Calculated properties

H interstitial in amorphous In-Zn-O (In:Zn = 1:1), EF − E_CBM = 0, Δμ = 0 with respect to ½H2 by HSE (remark: a learned potential made the glass; not checked against measurements) => SD of E_form over sites (charge state +1) 0.18 eV
clean Mo(110), reaction Mo(cht)(CO)3 → Mo(cht)(CO)2* + CO* (Mo(cht)(CO)3 = tricarbonyl(cycloheptatriene)molybdenum) at a full inhibitor layer of trimethoxy(propyl)silane (bound by Si(nPr)(OMe)3 → SiC5H13O2* + CH2O* + ½ H2; 2.0 per nm²), less one molecule per cell,, 1.54 nm² supercell, gas pressure 10 Pa by transition-state theory on r²SCAN+rVV10 (remark: not checked against measurements; a spectator ligand has slipped on or left its metal; an unconfirmed saddle; the inhibitors move aside, over an unknown barrier; with estimated vibrations) => log10(k_−1/s⁻¹) for the reverse step at 250 °C 12.5, base-10 logarithm of the reactive sticking coefficient, 250 °C 0.0
gaseous RuOF2, name: difluorooxoruthenium by ωB97X-D3(BJ) => R_Ru–O 1.586 Å, centre-to-ligand Ru–F distance 1.842 Å, θ_F-Ru-F 101 degrees, angle subtended at Ru by F and O 130 degrees
freestanding (100)-oriented tetragonal HfO2 (P42/nmc) thin film with a thickness of 8 cation layers, orientation given for a 3.6 × 3.6 × 5.2 Å bulk cell, each surface carrying 3 adsorbed HF per 37 Å² by r²SCAN+rVV10 (remark: not checked against measurements) => E(parent bulk) − E(monoclinic P21/c bulk) 127.8 meV per cation
bare W(110), reaction HfCl4 → HfCl3* + Cl* at a full inhibitor layer of diethyl sulfide (bound by Et2S → C2H5S* + C2H5*; 2.7 per nm²), 1.48 nm² cell by rev-vdW-DF2//r²SCAN+rVV10 (remark: not checked against measurements; the top may be a constrained point on the way into the layer) => energy of the transition state with respect to the separated reactants 0.28 eV, inhibitor-induced shift in transition-state energy (inhibited minus uninhibited surface, each at its best site) 2.90 eV
wurtzite GaN containing 41.7 at.% yttrium relative to total cations, stress-free, Ga28Y20N48 SQS supercell, one configuration by HSE06 on r²SCAN+rVV10 geometries (remark: this method missed its lab check) => calculated energy band gap (counting any defect levels) 2.91 eV
freestanding (110)-oriented tetragonal Hf0.5Zr0.5O2 (P42/nmc) thin film with a thickness of 8 cation layers, indexed using lattice parameters 3.6, 3.6 and 5.2 Å, alternating planes of hafnium and zirconium, uptake of 2 H2O per 26 Å² cell on each face by r²SCAN on r²SCAN+rVV10 geometries (remark: not checked against measurements; it may have no barrier to the lower form; only metastable) => E_rel w.r.t. monoclinic P21/c bulk and H2O(g) at 0 K 58.0 meV per cation
α-gallium nitride, Ga_N defect, net spin moment: 2 μB for charge +2, 3 μB for charge +1 by DD-r²SCAN + one-dimensional multiphonon theory with HSE06 coupling (remark: the carrier changes its orbital on the way; other routes probably dominate; depends on where the coupling is taken; such values missed their lab check badly, and real capture can be far faster) => electron trapping cross-section at 300 K, direct multiphonon mechanism, trap charge +2 before capture 3.3e-22 cm²
interstitial H in amorphous In-Ga-Zn oxide (In:Ga:Zn = 1:1:4), charge -1, with H bonded to Ga at 1.53 Å, and 2.46 Å from the nearest O by r²SCAN (remark: a learned potential made the glass; this method's wavenumbers just missed their lab check) => frequency of the highest harmonic H mode 2045 1/cm, Bader charge on H -0.39 e
ZrMoGe [Pnma], r²SCAN meta-GGA geometry, axes labelled c, a, b from longest to shortest by LAK + Boltzmann transport with a constant relaxation time (remark: the same calculation in r2SCAN missed its lab check on Hall coefficients for a constant mean free path; a component's sign depends on the scattering that is assumed) => weak-field ordinary Hall coefficient at 295 K with the magnetic field along the a axis 0.084 ×10⁻¹⁰ m³/C, ordinary RH (B ∥ b, B → 0, 295 K) -7.07 ×10⁻¹⁰ m³/C, ordinary Hall coefficient R0 in the low-field limit (T = 295 K, H ∥ c, negative for electrons) 1.76 ×10⁻¹⁰ m³/C, ordinary Hall effect (OHE) coefficient averaged over orientations at 295 K (weak field, negative for electrons) -1.74 ×10⁻¹⁰ m³/C
F on O's site in amorphous In-Zn oxide (In:Zn = 1:2), at an O site originally bonded to Zn at 1.92 Å, Zn at 1.99 Å, Zn at 2.08 Å, In at 2.10 Å, Fermi level at the conduction band minimum, against ½F2 and ½O2 by r²SCAN (remark: a learned potential made the glass; not checked against measurements; one site in one model; a lower form of another sort isn't counted) => formation energy in charge state +1 -1.15 eV
gaseous Al(OEt)3, name: triethoxoaluminium by ωB97X-D3(BJ) => zero-point vibrational energy 5.817 eV
gas-phase dissociative electron attachment e⁻ + InMe(NHMe) → In(NHMe) + CH3⁻ by CCSD(T)//ωB97X-D3(BJ) (remark: not checked against measurements) => minimum energy thermochemically required for the reaction at 0 K 0.72 eV
a free-standing (110) film of 16 cation layers cut from zinc blende (F-43m) AlN, indexed on a 4.4 × 4.4 × 4.4 Å cell, bare by r²SCAN+rVV10 (remark: not checked against measurements) => mean Bader charge of the cations in cation layer 1, counted inward from the surface and averaged over the two faces 2.35 e, mean Bader charge of the cations in cation layer 2, counted inward from the surface and averaged over the two faces 2.41 e, mean Bader charge of the cations in cation layer 3, counted inward from the surface and averaged over the two faces 2.40 e, mean Bader charge of the cations in cation layer 4, counted inward from the surface and averaged over the two faces 2.41 e, mean Bader charge of the cations in cation layer 5, counted inward from the surface and averaged over the two faces 2.41 e, mean Bader charge of the cations in cation layer 6, counted inward from the surface and averaged over the two faces 2.41 e
InGaZnO4 (R3m) with [F_O] = 7.7×10²⁰ cm⁻³ (1.56% of all O sites), crystal with Ga and Zn in separate layers, periodic array of neutral dopants, site beside 1 Ga and 3 Zn, at the undoped r2SCAN lattice, site symmetry 3m, no spin-orbit coupling by TASK on r²SCAN geometries (remark: not checked against measurements; another form is close in energy, and other methods may prefer it) => band velocity renormalization v/v_undoped at the Fermi surface (corrected for Brillouin-zone folding) 1, fraction of spectral weight remaining in the unfolded band at the Fermi surface (FS) 99 %, F-derived fraction of the band at the Fermi level EF 0.3 %, contribution of the replaced host atom to the band at the Fermi surface before doping 0.7 %
one F atom replacing one O atom in a-InGaZnO4, EF at CBM, vs. ½F2 and ½O2, original O-site coordination: 1 Zn (1.91 Å) + 3 In (2.09, 2.18, 2.27 Å) by HISS (remark: a learned potential made the glass; not checked against measurements; one site in one model) => formation energy in charge state +1 -0.04 eV, formation energy in charge state -1 0.30 eV